Calculated properties

Ba2Mg3H10 (C2/m); DFT (r2SCAN); κ_L along the highest-κ direction at 300 K (r2SCAN, BTE): 5.36 W m-1 K-1